tetragonal BeCdSn<sub>2</sub>P<sub>4</sub> [I-4] by r2SCAN → ρ 4.45 g/cm³, energy relative to competing phases 28 meV/atom, cohesive energy of the solid 3.32 eV per atom
cubic La<sub>2</sub>Rh<sub>6</sub>B [Fm-3m] by r2SCAN → ρ 10.33 g/cm³, energy relative to competing phases 34 meV/atom, cohesive energy of the solid 5.81 eV per atom, density of states at the Fermi level 0.81 per eV per atom
GaAlP2 [P-4m2] by r2SCAN → ρ 3.23 g/cm³, energy relative to competing phases 4 meV/atom, cohesive energy of the solid 3.93 eV per atom
MgHgSe2 [P-4m2] by r2SCAN+rVV10 → ρ 5.79 g/cm³, energy relative to competing phases 37 meV/atom, cohesive energy of the solid 2.82 eV per atom
cubic CuHg<sub>7</sub>Cd<sub>24</sub>Se<sub>32</sub> [P-43m] by r2SCAN+rVV10 → ρ 6.15 g/cm³, energy relative to competing phases 19 meV/atom, cohesive energy of the solid 2.57 eV per atom, density of states at the Fermi level 0.24 per eV per atom
hexagonal Co<sub>3</sub>Ga<sub>6</sub>Al<sub>18</sub>F [P-6], no spin by r2SCAN → ρ 4.17 g/cm³, cohesive energy of the solid 3.65 eV per atom, density of states at the Fermi level 0.369 per eV per atom
Sr8Ga7 [P213] by r2SCAN → ρ 4.10 g/cm³, energy relative to competing phases -32 meV/atom, cohesive energy of the solid 2.76 eV per atom, density of states at the Fermi level 0.15 per eV per atom
tetragonal TaPd [P4/nmm] by r2SCAN → ρ 14.56 g/cm³, energy relative to competing phases -10 meV/atom, cohesive energy of the solid 6.40 eV per atom, density of states at the Fermi level 0.48 per eV per atom